Task: estimate the DFT-r2SCAN result for KNpO2(NO3)3 [C2/c].
Answer: elastic tensor component C11 30.0 GPa, elastic tensor component C12 9.6 GPa, elastic tensor component C13 10.1 GPa, elastic tensor component C22 15.6 GPa, elastic tensor component C23 14.2 GPa and elastic tensor component C33 26.5 GPa

Q: What does DFT-r2SCAN give for BaRh2 [Fd-3m]?
A: The electric field gradient (EFG) Vzz at barium nuclei is 0.00 ×10²¹ V/m², the electric field gradient (EFG) Vzz at rhodium nuclei is -4.50 ×10²¹ V/m² and the rhodium electric field gradient (EFG) asymmetry parameter is 0.00.

Q: What does DFT-r2SCAN give for Ca3Ag2InAl6 [R-3m]?
A: The calcium 3d density of states at the Fermi energy per eV per calcium atom is 0.42, the silver 4d density of states at the Fermi energy per eV per silver atom is 0.046, the indium 5s density of states at the Fermi energy per eV per indium atom is 0.065, the indium 5p density of states at the Fermi energy per eV per indium atom is 0.25 and the aluminum 3p density of states at the Fermi energy per eV per aluminum atom is 0.35.

Q: What does DFT-r2SCAN give for Sr2ZnInO5 [Cmc21]?
A: The effective mass of electrons along the crystallographic b axis is 2.7 m₀, the effective electron mass in the c direction is 3.2 m₀ and the electron mass parallel to the a-axis is 8.1 m₀.

Q: What does DFT-r2SCAN give for EuRhAl4Si2 [P4/mmm]?
A: The ħω_p is 3.27 eV, the √⟨v_F²⟩ is 5.07 ×10⁵ m/s, the ρ·λ is 26.1 ×10⁻¹⁶ Ω m², the min. plasma freq. is 2.93 eV, the max. plasma freq. is 3.42 eV and the ρ × λ (best axis) is 24.2 ×10⁻¹⁶ Ω m².

Q: What does DFT-r2SCAN give for HfZr3 [Imm2]?
A: The atomic volume is 23 Å³/atom.

Task: estimate the DFT-r2SCAN result for Ag7Al3 [Pm].
Answer: mean imaginary part of the interband dielectric function from 800 to 2500 nm 41

Q: What does DFT-r2SCAN give for Co2GeSi [P21]?
A: The elastic tensor component C46 is 5.0 GPa.